DFT results

loss of H from cyclo[C(C(CH)(CH2))CCHC(CH3)CHCH]* to the surface, giving cyclo[C(C(CH)(CH2))CCHC(CH2)CHCH]* + H*, on Ru(10-15) | harmonic transition-state theory on RPBE//rev-vdW-DF2 | log₁₀ of the forward rate constant k_f (s⁻¹) at 200 °C: 5.9 | log₁₀ of the forward rate constant k_f (s⁻¹) at 300 °C: 7.1 | log₁₀ of the forward rate constant k_f (s⁻¹) at 400 °C: 7.9 | log10 of the backward rate constant in site⁻¹ s⁻¹ at 300 °C and unit coverages: 3.8
reaction Ni(CH3CH(CH3)NCHCHNC(CH3)CH3)(iPr-dad)* → Ni(iPr-dad)* + CH3CH(CH3)NCHCHNC(CH3)CH3* on Ni/Si-terminated NiSi(111), iPr-dad: 1,4-diisopropyl-1,4-diazabutadiene | harmonic transition-state theory on r²SCAN+rVV10//rev-vdW-DF2 (remark: the same calculation in rev-vdW-DF2 missed its lab check on barriers; close to its periodic image, so may depend on the cell's size; the barrier may be far too high, as the path may not begin at the reactant's lowest pose; no saddle was found on the path) | log₁₀ of the forward rate constant k_f (s⁻¹) at 200 °C: 3.6 | log₁₀ of the forward rate constant k_f (s⁻¹) at 300 °C: 4.9 | log₁₀ of the forward rate constant k_f (s⁻¹) at 400 °C: 5.8
reaction SiBr2Cl* → SiBrCl* + Br* on Si-terminated ZrSi2(021) (axes c < a < b) | harmonic transition-state theory on optB88-vdW//rev-vdW-DF2 (remark: the same calculation in rev-vdW-DF2 missed its lab check on barriers) | log₁₀ of the forward rate constant k_f (s⁻¹) at 200 °C: 10.8 | log₁₀ of the forward rate constant k_f (s⁻¹) at 300 °C: 11.0 | log₁₀ of the forward rate constant k_f (s⁻¹) at 400 °C: 11.3 | log10 of the backward rate constant in site⁻¹ s⁻¹ at 300 °C and unit coverages: 4.7
dissociation of adsorbed NH3 into adsorbed NH2 and H on the Al/Sc-terminated Al3Sc(111) surface | harmonic transition-state theory on RPBE//rev-vdW-DF2 | log₁₀ of the forward rate constant k_f (s⁻¹) at 200 °C: -1.1 | log₁₀ of the forward rate constant k_f (s⁻¹) at 300 °C: 1.1 | log₁₀ of the forward rate constant k_f (s⁻¹) at 400 °C: 2.7 | log10 of the backward rate constant in site⁻¹ s⁻¹ at 300 °C and unit coverages: -0.8 | reactive sticking coefficient at 300 °C (log10): -8.9
CH3CH2C(O)CHCCHC(ads) → CH3CH2C(O)CHCCC(ads) + H(ads) on the Ir(211) surface | harmonic transition-state theory on optB88-vdW//rev-vdW-DF2 (remark: the same calculation in rev-vdW-DF2 missed its lab check on barriers) | log₁₀ of the forward rate constant k_f (s⁻¹) at 200 °C: 4.2 | log₁₀ of the forward rate constant k_f (s⁻¹) at 300 °C: 5.9 | log₁₀ of the forward rate constant k_f (s⁻¹) at 400 °C: 7.1 | log10 of the backward rate constant in site⁻¹ s⁻¹ at 300 °C and unit coverages: 5.7
CH2CO* + O* -> CHCO* + OH* on Rh (111) | harmonic transition-state theory on rev-vdW-DF2 (remark: this method missed its lab check on barriers; a lower path, on which other bonds change too, may exist) | lg(k_f/s⁻¹) at 200 °C, site-normalised, unit coverages: 0.5 | lg(k_f/s⁻¹) at 300 °C, site-normalised, unit coverages: 2.8 | lg(k_f/s⁻¹) at 400 °C, site-normalised, unit coverages: 4.5 | log10 of the backward rate constant in site⁻¹ s⁻¹ at 300 °C and unit coverages: 2.6
surface reaction SiHOC(CH3)(CHC(CH3)(O))_ads → acac_ads + SiH_ads on Co(0001), acac: acetylacetonate | harmonic transition-state theory on r²SCAN+rVV10//rev-vdW-DF2 (remark: the same calculation in rev-vdW-DF2 missed its lab check on barriers) | log₁₀ of the forward rate constant k_f (s⁻¹) at 200 °C: 2.8 | log₁₀ of the forward rate constant k_f (s⁻¹) at 300 °C: 4.5 | log₁₀ of the forward rate constant k_f (s⁻¹) at 400 °C: 5.7 | log10 of the backward rate constant in site⁻¹ s⁻¹ at 300 °C and unit coverages: 6.9
CH3C(CH)OH(ads) → CH2C(CH)OH(ads) + H(ads) on the Pt(111) surface | harmonic transition-state theory on optB88-vdW//rev-vdW-DF2 (remark: the same calculation in rev-vdW-DF2 missed its lab check on barriers) | log₁₀ of the forward rate constant k_f (s⁻¹) at 200 °C: 3.2 | log₁₀ of the forward rate constant k_f (s⁻¹) at 300 °C: 4.9 | log₁₀ of the forward rate constant k_f (s⁻¹) at 400 °C: 6.1 | log10 of the backward rate constant in site⁻¹ s⁻¹ at 300 °C and unit coverages: 5.1